Calculated properties

## LuAgPF in No. 160
r²SCAN results
calculated direct band gap: 0.919 eV

## lutetium scandate in No. 62, constrained to the GdScO3 lattice
HSE03 results
calculated direct band gap: 5.915 eV

## wurtzite ZnSe in P63mc
PBE0 results
calculated direct band gap: 2.837 eV
experiment: band gap = 2.8 eV (wurtzite)

## scandium tantalate in No. 36, (001)-plane biaxial strain: +2%
PBE results
calculated direct band gap: 3.150 eV

## ordered In0.5Al0.5P0.5As0.5 in No. 25
GW (G0W0@PBEsol) results
calculated direct band gap: 1.786 eV

## Ba3SnTi2O9 (barium tin titanium oxide) in No. 123, at 8 GPa
HSE06 results
calculated direct band gap: 3.455 eV

## ordered Hf0.25Zr0.75O2 in No. 115, (001)-plane biaxial strain: +0.8%
PW91 results
calculated direct band gap: 3.947 eV

## Ge3N4 in P63/m, at 20 GPa
PBEsol results
calculated direct band gap: 3.042 eV

## ordered ZnIn0.5Al1.5O4 in No. 8, +2% strain along [100], no Poisson relaxation
PBEsol+D3(BJ) results
calculated direct band gap: 2.184 eV

## HfSi3O8 in C2/m
HSE06@PBE results
calculated direct band gap: 5.514 eV

## antifluorite rubidium selenide in No. 225
GW (G0W0@PBE) results
calculated direct band gap: 3.757 eV

## CsBa2AsCl2 in No. 187, uniaxially strained by +2.25% along [11-20]
revTPSS results
calculated direct band gap: 1.204 eV

## ordered In0.125Ga0.875P0.625As0.375 in No. 8, uniaxially strained by +1% along [010]
PBE results
calculated direct band gap: 0.760 eV

## Sr2PdO3 (strontium palladium oxide) in No. 71, (100)-plane biaxial strain: +1.5%
HSE06@PBE results
calculated direct band gap: 2.050 eV

## cubic perovskite rubidium zinc fluoride in No. 221, (110)-plane biaxial strain: +2%, cell clamped out of plane
r²SCAN results
calculated direct band gap: 5.856 eV

## InLi3O2 (indium lithium oxide) in No. 166, at 7.5 GPa
HSE03 results
calculated direct band gap: 1.609 eV